Relaxed structures from a DFT study of interstitial C in Zn4SeS3 (P-43m)

They can include metastable forms and reference structures, such as a clean host or a free molecule. Learned potentials proposed many of the starting structures, and made any amorphous part.

A periodic cell (CS36Se12Zn48, charge +4), relaxed in r2SCAN with forces of up to 0.14 eV/Å left:
97
Lattice="5.4591 10.9182 5.4591 5.4591 5.4591 -10.9182 -5.4591 10.9182 -5.4591" pbc="T T T"
Zn 0.916 17.773 -14.989
Zn 4.03 12.294 -12.32
Zn 4.052 23.322 -12.294
Zn 1.06 14.591 -11.987
Zn 4.042 17.773 -11.841
Se 0.005 10.947 -10.915
Se 5.47 10.923 -10.891
S 2.755 13.63 -10.89
Se 0.021 16.419 -10.933
Se 5.412 21.842 -10.924
Se 5.518 16.309 -10.834
S 2.652 19.182 -10.819
Zn -1.422 14.999 -9.562
Zn 3.994 9.545 -9.543
Zn 1.413 12.294 -9.494
Zn 6.835 12.4 -9.523
Zn 6.854 23.217 -9.504
Zn 4.032 14.982 -9.444
Zn 1.374 17.776 -9.427
Zn 6.849 17.793 -9.445
Zn 4.057 20.474 -9.432
S 2.749 10.948 -8.179
S 0.004 13.697 -8.212
S 5.444 13.661 -8.167
S 2.72 16.384 -8.156
S 8.178 16.378 -8.184
S 5.448 19.125 -8.17
S 8.182 21.83 -8.19
S 2.707 21.858 -8.168
S 5.42 24.543 -8.221
S 5.367 8.262 -8.124
S 8.112 11.014 -8.119
Zn -1.177 12.101 -7.125
Zn 1.497 9.431 -6.948
Zn 1.416 14.964 -6.851
Zn 9.44 17.8 -6.866
Zn 3.991 6.845 -6.848
Zn 6.82 9.561 -6.822
Zn 4.087 12.327 -6.842
Zn 6.852 14.99 -6.85
Zn 4.055 17.798 -6.838
Zn 1.398 20.456 -6.844
Zn 6.845 20.454 -6.848
Zn 4.018 23.215 -6.843
S 2.724 2.759 -5.471
Se 0.078 10.835 -5.548
Se 10.827 16.307 -5.539
Se 5.449 16.384 -5.471
Se 0.047 16.451 -5.514
S 2.729 19.133 -5.462
S 8.169 19.123 -5.46
S 2.74 8.191 -5.438
Se 5.437 10.936 -5.418
S 2.739 13.675 -5.446
S 8.161 13.659 -5.44
S -2.533 13.422 -5.026
Zn -1.232 9.318 -4.252
Zn 1.621 12.108 -4.258
Zn 1.39 6.873 -4.101
Zn 4.109 14.988 -4.052
Zn 6.841 17.77 -4.09
Zn 1.398 17.853 -4.061
Zn 4.069 20.438 -4.097
Zn 4.075 9.508 -4.037
Zn 6.852 12.33 -4.04
Zn 9.438 14.986 -4.039
Zn -1.408 15.41 -4.039
C -1.809 12.688 -3.658
S -2.535 11.312 -2.936
S -0.434 13.415 -2.933
S 2.764 5.509 -2.757
S 2.754 16.425 -2.772
S 5.466 19.117 -2.762
S 2.7 21.833 -2.757
S -0.009 8.175 -2.712
S 5.446 8.21 -2.702
S 2.742 10.919 -2.695
S 5.462 13.663 -2.723
S 8.159 16.396 -2.728
S -0.015 19.127 -2.737
Zn 1.058 4.408 -1.793
Zn 4.035 6.937 -1.385
Zn 1.404 9.507 -1.424
Zn 4.106 12.337 -1.405
Zn 6.843 14.994 -1.403
Zn 4.11 17.804 -1.427
Zn 1.405 20.422 -1.432
Zn 1.772 15.341 -1.069
S 2.719 8.225 0.011
Se 5.458 10.93 0
S 2.725 13.613 0.01
Se 5.437 16.378 0.008
S 2.699 19.091 -0.018
Zn 6.873 12.332 1.349
Zn 4.061 9.558 1.403
Zn 4.041 14.964 1.394
S 5.438 13.61 2.707

A periodic cell (CS36Se12Zn48, atomic moments summing to 1.2 μB), relaxed in r2SCAN:
97
Lattice="5.4591 10.9182 5.4591 5.4591 5.4591 -10.9182 -5.4591 10.9182 -5.4591" pbc="T T T"
Se 0.061 16.465 -16.278
S 0.001 13.651 -13.647
Zn 1.671 20.404 -12.368
Zn 4.063 12.309 -12.278
Zn 1.404 14.979 -12.341
Se 5.464 10.892 -10.875
S 2.731 13.666 -10.916
Se 0.01 16.404 -10.938
S 2.838 19.076 -10.859
Zn 3.765 9.693 -9.689
Zn 1.341 12.397 -9.544
Zn -1.395 15.006 -9.523
Zn 4.091 14.975 -9.525
Zn 1.429 17.785 -9.519
Zn 4.103 20.454 -9.499
C 6.319 8.187 -8.195
S -2.71 10.917 -8.179
S 2.612 11.009 -8.182
S 5.474 13.636 -8.189
S 0.001 13.704 -8.19
S 2.751 16.367 -8.204
S 0.02 19.099 -8.195
S 5.466 19.087 -8.197
S 2.73 21.841 -8.203
S 4.666 8.219 -8.138
Zn -1.347 12.316 -6.898
Zn 4.091 12.273 -6.869
Zn 1.445 14.977 -6.854
Zn 6.88 14.965 -6.865
Zn 4.065 17.767 -6.869
Zn 1.414 20.435 -6.87
Zn 6.814 20.459 -6.906
Zn 4.037 23.246 -6.872
Zn 1.363 9.522 -6.85
Zn 9.548 17.77 -6.826
Zn 3.757 6.666 -6.669
Se 5.53 10.826 -5.551
S -2.714 8.188 -5.459
S 2.75 13.612 -5.476
S -2.618 13.67 -5.519
S 8.218 13.666 -5.451
Se 0.06 16.399 -5.466
Se 5.451 16.352 -5.478
S 2.753 19.111 -5.47
S 8.089 19.084 -5.534
Se 5.447 21.856 -5.474
S 2.727 2.728 -5.446
S 2.616 8.192 -5.368
Se -0.006 10.927 -5.443
Zn -1.354 9.469 -4.06
Zn 4.102 9.503 -4.093
Zn 1.415 12.31 -4.057
Zn 6.859 12.282 -4.12
Zn -1.333 14.993 -4.075
Zn 4.056 14.952 -4.077
Zn 6.812 17.763 -4.064
Zn 4.064 20.447 -4.067
Zn 1.339 6.818 -3.991
Zn -3.806 12.351 -4.02
Zn 9.54 15.01 -4.047
Zn 1.432 17.795 -4.049
S 2.752 10.892 -2.754
S 5.434 13.583 -2.768
S 0.002 2.723 -2.719
S -2.723 5.471 -2.722
S 2.73 5.451 -2.71
S -0.004 8.171 -2.677
S -2.623 10.846 -2.701
S 0.026 13.642 -2.72
S 8.07 16.285 -2.737
S 2.747 16.365 -2.737
S -2.595 16.458 -2.749
S 5.447 19.105 -2.726
S 0.064 19.153 -2.714
Zn 1.405 4.028 -1.384
Zn 4.086 6.848 -1.398
Zn 1.446 9.495 -1.403
Zn -1.339 12.288 -1.38
Zn 4.056 12.278 -1.4
Zn 6.784 14.884 -1.393
Zn 1.421 14.976 -1.391
Zn -1.325 17.841 -1.383
Zn 4.059 17.758 -1.391
Zn 1.406 20.49 -1.341
S 2.765 8.174 0.011
Se 0.06 10.893 0.011
Se 5.485 10.917 0.002
S 2.737 13.627 0
Se 5.444 16.349 0.013
Se 0.03 16.387 0.007
Zn 1.429 6.855 1.42
Zn 4.092 9.516 1.404
Zn 1.43 12.302 1.42
Zn 6.874 12.312 1.42
Zn 4.039 14.958 1.414
Zn 1.417 17.79 1.405
S 2.769 10.907 2.75

A periodic cell (CS36Se12Zn48, charge -2), relaxed in r2SCAN:
97
Lattice="5.4591 10.9182 5.4591 5.4591 5.4591 -10.9182 -5.4591 10.9182 -5.4591" pbc="T T T"
S 2.634 16.243 -13.67
S -0.06 13.651 -13.584
S 2.757 11.003 -13.539
Zn 1.361 14.932 -12.261
Zn 4.03 23.246 -12.339
Zn 4.104 12.375 -12.232
S 2.807 19.041 -10.97
S 2.745 8.19 -10.923
Se -0.001 10.934 -10.902
S 2.732 13.658 -10.854
Se -0.003 16.366 -10.88
Se 5.449 16.406 -10.926
Se 5.42 21.967 -10.811
Zn 4.104 9.5 -9.518
Zn 1.403 12.317 -9.479
Zn -1.42 14.956 -9.499
Zn 4.123 15.001 -9.513
Zn 1.467 17.781 -9.539
Zn 4.038 20.412 -9.542
Zn 6.856 23.294 -9.418
S 5.495 8.164 -8.188
S 2.779 10.917 -8.198
S -0.012 13.639 -8.161
S 5.486 13.616 -8.186
S 2.741 16.361 -8.179
S 8.165 16.384 -8.193
S 0.031 19.07 -8.195
S 5.45 19.138 -8.175
S 2.694 21.831 -8.192
Zn 4.09 6.809 -6.891
Zn 1.486 9.453 -6.93
Zn 6.954 9.495 -6.858
Zn -1.457 12.271 -6.89
Zn 6.849 14.98 -6.873
Zn 4.041 17.803 -6.867
Zn 4.075 12.33 -6.82
Zn 1.411 14.981 -6.812
Zn 1.302 20.498 -6.837
Zn 6.862 20.452 -6.849
Zn 4.003 23.208 -6.836
Se -0.074 10.727 -5.644
S 2.78 8.143 -5.502
Se 5.492 10.883 -5.481
S 8.149 13.64 -5.451
Se 5.414 16.36 -5.48
Se 10.887 16.352 -5.462
S 2.696 19.15 -5.49
Se 0.055 5.523 -5.416
S -2.661 13.599 -5.41
S 2.688 13.593 -5.442
Se 0.004 16.347 -5.396
Zn 1.087 12.224 -4.18
Zn -1.419 9.487 -4.067
Zn 4.098 9.462 -4.085
Zn -4.043 12.276 -4.081
Zn 9.492 14.951 -4.063
Zn 6.864 17.728 -4.114
Zn 1.385 17.824 -4.071
Zn 4.044 20.427 -4.078
Zn 1.458 6.905 -4.021
Zn 6.794 12.322 -4.03
Zn 3.973 14.972 -4.043
Zn -1.081 14.674 -3.871
C -0.119 13.226 -2.985
S 2.67 10.783 -2.896
S 5.516 19.106 -2.806
S 2.669 21.809 -2.788
S 2.752 5.46 -2.694
S 0.006 8.196 -2.709
S 5.372 13.657 -2.713
S -2.629 16.31 -2.749
S 8.166 16.352 -2.736
S 2.824 16.562 -2.729
S -0.033 19.136 -2.745
S 0.123 2.715 -2.605
S 1.179 13.491 -1.802
Zn -1.327 12.281 -1.743
Zn 3.513 12.57 -1.6
Zn 4.104 6.845 -1.36
Zn 1.418 9.559 -1.388
Zn 6.798 14.961 -1.395
Zn 4.151 17.876 -1.383
Zn 1.382 20.422 -1.407
Zn 1.513 4.035 -1.294
Zn 1.773 15.425 -0.998
Se 5.293 11.033 -0.128
Se 0.048 5.456 0.026
S 2.741 8.18 0.005
S 8.147 13.647 0.011
S 2.702 19.085 0.002
S 2.974 13.821 0.391
Zn 6.757 12.271 1.336
Zn 1.41 12.404 1.343
Zn 1.482 6.815 1.444
Zn 4.07 9.579 1.354
Zn 4.277 15.12 1.668
Zn 4.049 12.305 4.035

A periodic cell (CS36Se12Zn48, charge -1, atomic moments summing to 0.5 μB), relaxed in r2SCAN:
97
Lattice="5.4591 10.9182 5.4591 5.4591 5.4591 -10.9182 -5.4591 10.9182 -5.4591" pbc="T T T"
Zn 1.379 17.778 -14.952
S 2.713 16.373 -13.636
Zn 4.039 12.342 -12.312
Zn 1.327 14.999 -12.31
Zn 4.039 17.766 -12.308
S 2.731 8.25 -10.971
Se -0.073 16.47 -10.985
Se 0.008 10.9 -10.905
S 2.7 13.663 -10.917
Se 5.45 16.375 -10.903
S 2.741 19.114 -10.898
Zn -1.4 14.997 -9.588
Zn 4.067 9.518 -9.541
Zn 1.403 12.309 -9.508
Zn 6.856 12.318 -9.509
Zn 4.032 14.975 -9.518
Zn 1.368 17.753 -9.546
Zn 6.858 17.774 -9.5
Zn 4.066 20.44 -9.504
C 2.762 6.298 -8.153
S -0.058 8.254 -8.181
S 5.576 8.325 -8.209
S 2.725 10.903 -8.181
S 5.437 13.642 -8.191
S -0.008 13.664 -8.211
S 2.729 16.391 -8.182
S 8.178 16.361 -8.18
S 0.002 19.101 -8.172
S 5.456 19.104 -8.179
S 2.73 21.837 -8.173
S 5.582 24.418 -8.189
S -2.744 10.885 -8.124
Zn 3.987 7.169 -6.927
Zn -1.406 12.341 -6.875
Zn 4.049 12.297 -6.854
Zn 1.395 14.972 -6.88
Zn 6.829 14.976 -6.854
Zn 1.393 20.422 -6.852
Zn 6.866 20.453 -6.882
Zn 1.371 9.517 -6.831
Zn 6.936 9.574 -6.843
Zn 4.089 17.755 -6.825
Zn 9.485 17.769 -6.822
Zn 4.077 23.227 -6.83
S 8.164 13.542 -5.563
S -2.701 8.168 -5.453
Se 5.461 10.91 -5.452
S -2.75 13.639 -5.472
S 2.722 13.647 -5.467
Se 0.011 16.367 -5.455
S 2.732 19.102 -5.458
Se -0.019 10.958 -5.449
Se 10.869 16.35 -5.402
Se 5.514 16.4 -5.401
S 2.703 8.32 -5.33
S 2.716 24.415 -5.329
Zn 9.602 14.684 -4.168
Zn 1.42 6.858 -4.06
Zn -1.404 9.538 -4.056
Zn 6.856 12.302 -4.056
Zn -1.402 14.95 -4.086
Zn 4.063 14.985 -4.077
Zn 1.416 17.774 -4.053
Zn 4.068 9.575 -3.975
Zn 1.403 12.323 -4.05
Zn 6.938 17.85 -3.973
Zn 4.028 20.455 -4.046
S -2.689 16.383 -2.769
S -2.667 5.425 -2.732
S 2.732 5.445 -2.734
S -0.018 8.182 -2.738
S 2.679 10.922 -2.679
S 5.346 13.54 -2.747
S -0.014 13.638 -2.727
S 2.736 16.367 -2.726
S 0.023 19.116 -2.731
S 8.506 15.532 -2.398
Zn -1.356 17.739 -1.456
Zn 1.381 4.062 -1.406
Zn 4.058 6.834 -1.402
Zn 1.365 9.489 -1.384
Zn 1.395 14.96 -1.415
Zn 4.097 17.778 -1.417
Zn 3.995 12.28 -1.349
Zn 6.734 14.682 -1.306
Zn 1.387 20.431 -1.335
Se -0.001 5.491 -0.013
S 2.723 8.174 -0.002
Se 5.44 10.888 0.015
S 2.719 13.659 0.027
Se 0.017 16.357 -0.005
Se 5.511 16.352 -0.035
Zn 4.037 9.496 1.406
Zn 4.116 14.973 1.391
Zn 1.496 17.696 1.384
Zn 6.823 12.226 1.49
S 5.448 13.617 2.756

A periodic cell (CS36Se12Zn48, charge +1, atomic moments summing to 0.7 μB), relaxed in r2SCAN:
97
Lattice="5.4591 10.9182 5.4591 5.4591 5.4591 -10.9182 -5.4591 10.9182 -5.4591" pbc="T T T"
Se 0.05 16.455 -16.284
S 0.003 13.64 -13.645
Zn 1.409 14.963 -12.351
Zn 1.659 20.437 -12.358
Se -0.004 10.94 -10.93
S 2.735 13.67 -10.916
Se 0.031 16.37 -10.914
S 2.809 19.071 -10.89
Zn 3.677 9.863 -9.85
Zn 1.336 12.406 -9.544
Zn -1.397 14.983 -9.501
Zn 4.095 14.988 -9.525
Zn 1.424 17.793 -9.503
Zn 4.093 20.456 -9.513
C 6.223 8.196 -8.193
S -2.716 10.922 -8.172
S 2.645 11.012 -8.178
S -0.001 13.691 -8.168
S 5.488 13.657 -8.191
S 2.755 16.379 -8.204
S 0.029 19.112 -8.185
S 5.458 19.095 -8.203
S 2.732 21.84 -8.209
S 4.63 8.249 -8.126
Zn 1.358 9.524 -6.862
Zn -1.364 12.311 -6.881
Zn 4.115 12.319 -6.857
Zn 1.449 14.987 -6.855
Zn 6.886 14.99 -6.857
Zn 4.059 17.782 -6.859
Zn 1.422 20.454 -6.852
Zn 6.804 20.463 -6.914
Zn 4.032 23.243 -6.869
Zn 3.681 6.511 -6.543
Se 5.524 10.84 -5.551
S -2.723 8.198 -5.459
S 2.755 13.627 -5.474
S -2.652 13.676 -5.491
S 8.215 13.662 -5.458
Se 0.063 16.399 -5.467
Se 5.455 16.37 -5.473
S 2.749 19.119 -5.458
S 8.108 19.093 -5.513
S 2.729 2.738 -5.445
S 2.652 8.195 -5.394
Se 0.004 10.93 -5.448
Zn -1.361 9.482 -4.083
Zn 4.121 9.515 -4.077
Zn 1.425 12.317 -4.058
Zn 6.863 12.287 -4.115
Zn -1.318 14.994 -4.082
Zn 4.059 14.969 -4.072
Zn 9.551 14.976 -4.061
Zn 4.059 20.458 -4.064
Zn 1.344 6.826 -3.993
Zn -3.832 12.328 -4.025
Zn 1.427 17.799 -4.045
Zn 6.798 17.774 -4.049
S 2.761 10.898 -2.762
S 5.436 13.589 -2.773
S -2.617 16.44 -2.77
S 0.01 2.732 -2.721
S -2.721 5.469 -2.722
S 2.749 5.475 -2.717
S 0.01 8.202 -2.699
S -2.638 10.866 -2.703
S 0.035 13.648 -2.725
S 8.091 16.293 -2.746
S 2.744 16.372 -2.736
S 0.045 19.149 -2.712
S 5.439 19.114 -2.72
Zn 1.419 4.041 -1.413
Zn -1.403 6.888 -1.407
Zn 4.099 6.864 -1.388
Zn 1.454 9.516 -1.399
Zn -1.325 12.294 -1.39
Zn 4.059 12.284 -1.4
Zn 6.778 14.881 -1.393
Zn 1.43 14.978 -1.385
Zn -1.34 17.824 -1.389
Zn 4.043 17.765 -1.39
Zn 1.398 20.483 -1.355
Se 0.024 5.479 -0.005
S 2.768 8.19 0.008
Se 0.062 10.905 0.012
Se 5.479 10.925 0.007
S 2.748 13.636 0.002
Se 0.025 16.388 0.002
Se 5.451 16.363 0.002
Zn 1.434 6.884 1.413
Zn 4.091 9.531 1.409
Zn 1.434 12.315 1.415
Zn 6.876 12.313 1.417
Zn 4.055 14.97 1.409
Zn 1.418 17.785 1.402
S 2.769 10.926 2.752
Zn 4.101 12.316 4.082

A periodic cell (CS36Se12Zn48, charge +3, atomic moments summing to 0.6 μB), relaxed in r2SCAN:
97
Lattice="5.4591 10.9182 5.4591 5.4591 5.4591 -10.9182 -5.4591 10.9182 -5.4591" pbc="T T T"
Zn 1.038 17.752 -14.974
Zn 4.062 23.299 -12.306
Zn 1.072 14.594 -11.985
Zn 4.064 17.78 -11.943
Se 0.013 10.925 -10.918
Se 5.468 10.916 -10.89
S 2.77 13.615 -10.885
Se 5.512 16.309 -10.862
Se 0.012 16.397 -10.908
Se 5.415 21.837 -10.905
S 2.677 19.151 -10.839
Zn 4.022 9.511 -9.532
Zn 1.412 12.27 -9.485
Zn 6.846 12.382 -9.523
Zn -1.412 14.968 -9.537
Zn 4.056 14.979 -9.454
Zn 6.848 17.763 -9.453
Zn 1.391 17.764 -9.44
Zn 4.056 20.44 -9.444
S -2.719 10.911 -8.192
S 2.769 10.923 -8.182
S 5.455 13.648 -8.169
S 0.003 13.656 -8.204
S 2.732 16.375 -8.161
S 8.185 16.365 -8.173
S 5.452 19.096 -8.173
S 2.711 21.832 -8.169
S 5.428 24.533 -8.218
S 5.401 8.225 -8.136
S 8.135 10.991 -8.134
Zn 1.487 9.442 -6.931
Zn -1.279 12.205 -6.942
Zn 1.425 14.934 -6.869
Zn 6.845 20.424 -6.852
Zn 4.017 6.832 -6.846
Zn 6.846 9.531 -6.836
Zn 4.084 12.316 -6.836
Zn 6.856 14.976 -6.84
Zn 4.065 17.774 -6.826
Zn 9.47 17.771 -6.847
Zn 1.391 20.428 -6.84
Zn 4.026 23.197 -6.842
S 2.733 2.735 -5.464
Se 0.094 10.828 -5.536
Se 0.06 16.424 -5.519
Se 5.451 16.361 -5.455
S 2.737 19.115 -5.453
S 8.18 19.099 -5.454
S 2.752 8.174 -5.447
Se 5.464 10.921 -5.442
S 2.737 13.646 -5.444
S 8.174 13.641 -5.445
S -2.476 13.399 -5.119
Zn -1.284 9.421 -4.166
Zn 1.395 6.875 -4.098
Zn 4.071 9.517 -4.063
Zn 1.498 12.203 -4.15
Zn 4.09 14.951 -4.053
Zn -1.398 15.353 -4.054
Zn 6.852 17.745 -4.072
Zn 1.402 17.824 -4.059
Zn 4.077 20.43 -4.076
Zn 6.862 12.312 -4.041
Zn 9.458 14.976 -4.05
C -1.732 12.656 -3.717
S -2.471 11.251 -2.975
S -0.334 13.404 -2.973
S 2.765 5.493 -2.753
S 2.754 16.401 -2.76
S 5.479 19.096 -2.755
S 0.002 8.167 -2.716
S 5.447 8.198 -2.721
S 2.742 10.907 -2.716
S 5.462 13.636 -2.719
S 8.176 16.371 -2.717
S -0.002 19.116 -2.732
Zn 1.077 4.382 -1.766
Zn -1.414 6.83 -1.416
Zn 4.054 6.915 -1.386
Zn 1.423 9.493 -1.429
Zn 4.093 12.301 -1.409
Zn 6.84 14.969 -1.398
Zn 4.109 17.798 -1.414
Zn 1.437 20.408 -1.429
Zn 1.748 15.31 -1.069
S 2.731 8.206 0.011
Se 5.465 10.918 0.011
S 2.729 13.595 0.014
Se 5.453 16.366 0.012
S 2.73 19.088 -0.002
Zn 4.063 9.543 1.408
Zn 6.894 12.3 1.376
Zn 4.051 14.951 1.391
Zn 1.417 17.761 1.413
S 5.447 13.598 2.713
S 2.728 16.35 2.729
Se 5.409 10.844 5.403

A periodic cell (CS18Se6Zn24, charge +2), relaxed in r2SCAN with forces of up to 0.12 eV/Å left:
49
Lattice="-5.4591 -5.4591 5.4591 -5.4591 5.4591 5.4591 -5.4591 0 -10.9182" pbc="T T T"
Zn -6.742 1.333 -6.988
S -8.154 -2.691 -5.578
Se -5.39 -0.044 -5.559
S -7.973 2.717 -5.558
Se -10.965 0.077 -5.389
Se -10.671 5.224 -5.271
Zn -9.218 1.299 -4.272
Zn -12.302 -1.419 -4.066
Zn -6.789 -1.417 -4.149
Zn -9.275 -3.98 -4.019
C -11.34 3.996 -3.997
S -10.59 2.884 -2.972
S -10.838 -2.762 -2.827
S -8.1 -0.033 -2.799
S -2.765 -0.019 -2.722
Zn -14.777 -1.518 -1.5
Zn -9.453 -1.42 -1.47
Zn -4.212 -1.36 -1.495
Zn -12.323 1.398 -1.46
Zn -6.809 1.391 -1.459
Zn -6.768 -4.008 -1.388
Zn -9.196 4.221 -1.333
Se -10.835 0.055 -0.147
S -8.166 -2.737 -0.034
Se -5.51 -0.01 0.02
S -8.129 2.69 -0.027
Zn -9.495 -4.067 1.347
Zn -12.152 -1.37 1.315
Zn -6.883 -1.436 1.427
Zn -2.337 -1.338 1.388
Zn -9.474 1.376 1.368
Zn -4.242 1.512 1.385
Zn -6.896 4.072 1.406
S -10.919 2.703 2.626
S -10.864 -2.742 2.68
S -13.456 0.033 2.665
S -8.172 0.003 2.738
S -5.527 -2.821 2.824
S -5.523 2.821 2.8
S -3.019 0.161 2.851
Zn -9.495 -1.414 4.04
Zn -6.988 -4.114 4.11
Zn -4.228 -1.404 4.133
Zn -6.894 1.433 4.081
S -8.485 2.637 5.344
Se -10.951 -0.073 5.433
S -8.207 -2.751 5.506
Zn -9.666 1.318 6.874
S -8.175 0.027 8.138

A periodic cell (CS18Se6Zn24, charge +2), relaxed in r2SCAN with forces of up to 0.17 eV/Å left:
49
Lattice="-5.4591 -5.4591 5.4591 -5.4591 5.4591 5.4591 -5.4591 0 -10.9182" pbc="T T T"
Zn -7.012 1.378 -6.796
Se -5.414 0.039 -5.54
Se -10.907 -0.032 -5.434
S -8.254 2.719 -5.379
S -8.476 -2.39 -5.005
Zn -9.568 1.372 -3.992
Zn -10.087 -4.104 -3.924
Zn -6.622 -1.142 -3.841
S -2.698 0.012 -2.744
S -8.136 0.081 -2.682
S -11.073 -2.664 -2.57
S -11.099 2.563 -2.646
Zn -9.34 -1.496 -1.48
Zn -6.626 -3.871 -1.386
Zn -6.784 1.432 -1.371
Zn -3.937 -1.364 -1.346
Zn -12.36 0.986 -1.337
Zn -9.905 3.577 -1.05
S -8.097 -2.789 -0.029
Se -10.637 -0.126 -0.049
Se -5.423 -0.021 -0.009
S -8.124 2.726 0.021
C -13.259 1.501 0.387
Zn -12.144 -1.482 1.216
Zn -9.452 -4.065 1.389
Zn -6.792 -1.423 1.395
Zn -9.378 1.328 1.422
Zn -4.07 1.398 1.391
Zn -6.828 4.095 1.422
S -13.285 0.61 1.896
S -5.432 -2.8 2.727
S -10.895 -2.747 2.688
S -8.115 -0.061 2.75
S -2.746 -0.014 2.724
S -5.479 2.7 2.719
S -10.737 2.797 2.683
Zn -9.479 -1.447 4.022
Zn -4.134 -1.361 3.953
Zn -6.87 -4.069 4.061
Zn -6.838 1.373 4.068
Zn -4.087 3.982 4.057
S -8.192 -2.769 5.445
Se -10.935 -0.057 5.359
Se -5.547 5.348 5.448
S -8.183 2.665 5.47
Zn -6.909 -1.417 6.814
Zn -9.548 1.338 6.806
Zn -6.927 3.978 6.909
S -8.278 -0.113 8.139

A periodic cell (CS18Se6Zn24, charge +4), relaxed in r2SCAN:
49
Lattice="-5.4591 -5.4591 5.4591 -5.4591 5.4591 5.4591 -5.4591 0 -10.9182" pbc="T T T"
Zn -6.966 1.347 -6.856
Se -10.907 -0.065 -5.462
Se -5.447 0.015 -5.52
S -8.233 2.713 -5.498
S -7.944 -3.078 -5.217
Zn -9.498 1.341 -4.148
Zn -9.957 -3.968 -4.009
Zn -4.017 1.308 -4.021
Zn -6.637 -1.198 -3.849
S -10.855 2.759 -2.851
S -8.215 0.022 -2.713
S -2.692 -0.009 -2.716
S -5.404 2.618 -2.676
S -11.083 -2.616 -2.629
S -5.344 -2.618 -2.628
Zn -12.266 1.334 -1.86
Zn -9.285 -1.662 -1.66
Zn -3.935 -1.313 -1.283
Zn -6.83 1.339 -1.338
Zn -6.65 -3.832 -1.204
Zn -9.826 3.652 -1.064
S -8.249 -2.728 0.022
Se -5.446 -0.012 0.041
S -8.152 2.678 0.037
Se -11.183 0.207 0.186
C -12.711 1.002 0.97
Zn -12.197 -1.821 1.345
Zn -1.436 -1.379 1.326
Zn -6.895 -1.368 1.376
Zn -4.083 1.459 1.378
Zn -6.841 4.06 1.461
Zn -9.366 1.517 1.614
S -13.415 0.283 2.336
S -5.521 -2.78 2.643
S -2.72 0.006 2.664
S -8.181 -0.027 2.761
S -5.461 2.719 2.751
Zn -4.421 -1.101 3.619
Zn -6.894 -4.025 4.045
Zn -4.103 4.067 4.041
Zn -9.509 -1.407 4.056
Zn -6.845 1.399 4.074
Se -5.49 -5.446 5.417
S -8.215 -2.741 5.432
Se -10.967 -0.066 5.416
S -8.165 2.691 5.472
Zn -6.964 -1.383 6.773
Zn -9.574 1.392 6.762
S -8.284 -0.027 8.115

A periodic cell (CS18Se6Zn24, atomic moments summing to 1.2 μB), relaxed in r2SCAN:
49
Lattice="-5.4591 -5.4591 5.4591 -5.4591 5.4591 5.4591 -5.4591 0 -10.9182" pbc="T T T"
S -8.152 0 -8.184
Zn -9.471 -1.403 -6.857
Zn -6.827 1.443 -6.911
Se -10.894 -0.017 -5.468
Se -5.421 0.078 -5.522
S -8.189 2.7 -5.485
S -8.145 -2.745 -5.441
Zn -7.034 -1.122 -4.229
Zn -12.279 -1.393 -4.058
Zn -9.58 1.461 -4.076
Zn -9.465 -4.097 -4.036
S -10.864 -2.735 -2.775
S -13.615 -0.009 -2.726
S -8.262 0.121 -2.718
S -2.631 0.095 -2.73
S -10.961 2.729 -2.709
S -5.431 2.707 -2.72
S -5.541 -1.943 -2.623
Zn -9.43 -1.473 -1.432
Zn -14.95 -1.392 -1.394
Zn -12.277 1.35 -1.373
Zn -6.865 1.437 -1.357
Zn -9.543 3.983 -1.345
Zn -3.856 -1.121 -1.21
S -8.072 -2.821 -0.087
Se -10.894 -0.136 -0.067
Se -16.334 -0.013 0.016
Se -5.442 0.109 0.112
S -8.249 2.667 0.094
Zn -6.784 -1.495 1.342
Zn -9.466 -4.02 1.371
Zn -12.3 -1.461 1.378
Zn -9.526 1.143 1.447
Zn -6.884 3.997 1.448
Zn -4.02 1.461 1.484
S -5.373 -2.74 2.726
S -8.09 -0.152 2.733
S -13.683 -0.143 2.72
C -10.86 1.868 2.723
S -5.461 2.728 2.794
Zn -12.22 1.112 3.995
Zn -6.859 1.342 4.043
Zn -6.758 -4.02 4.085
Zn -9.468 -1.455 4.086
S -8.178 2.714 5.437
S -8.128 -2.758 5.493
Se -10.868 -0.131 5.544
Zn -9.492 1.369 6.852
Zn -6.85 4.053 6.85

A periodic cell (CS18Se6Zn24, charge -1, atomic moments summing to 0.6 μB), relaxed in r2SCAN with forces of up to 0.18 eV/Å left:
49
Lattice="-5.4591 -5.4591 5.4591 -5.4591 5.4591 5.4591 -5.4591 0 -10.9182" pbc="T T T"
Zn -6.871 1.376 -6.856
S -8.263 -2.743 -5.541
S -8.269 2.679 -5.511
Se -5.52 -0.041 -5.43
Zn -9.55 -4.071 -4.124
Zn -9.566 1.335 -4.085
Zn -6.797 -1.615 -4.006
Zn -12.215 4.076 -3.952
S -10.95 -2.762 -2.767
S -8.199 -0.04 -2.789
S -2.622 0.182 -2.831
S -5.514 2.709 -2.767
S -10.936 2.632 -2.68
Zn -9.525 -1.419 -1.46
Zn -12.437 1.334 -1.438
Zn -6.934 1.389 -1.431
Zn -9.606 3.969 -1.324
Zn -3.695 -1.013 -1.236
S -8.189 -2.789 -0.136
Se -11.018 -0.095 -0.081
Se -0.045 0.005 -0.049
Se -5.467 0.056 -0.017
S -8.278 2.648 0.042
Zn -9.551 -4.009 1.307
Zn -6.883 -1.455 1.282
Zn -6.902 4.037 1.342
Zn -12.402 -1.467 1.353
Zn -9.79 1.373 1.403
Zn -4.096 1.432 1.409
C -11.41 2.386 2.447
S -5.433 -2.698 2.635
S -13.871 -0.201 2.631
S -8.218 -0.086 2.619
S -2.737 0.018 2.71
S -5.534 2.721 2.717
S -10.038 2.559 3.484
Zn -12.462 1.258 3.704
Zn -6.808 -3.942 4.021
Zn -9.566 -1.384 4.012
Zn -4.088 -1.381 4.011
Zn -6.986 1.381 4.007
Zn -4.119 4.044 4.02
S -8.232 -2.728 5.425
Se -11.029 -0.027 5.365
Se -5.527 -0.021 5.403
S -8.032 2.765 5.606
Zn -9.57 1.391 6.72
Zn -6.889 -1.426 6.829
S -8.271 -0.045 8.111
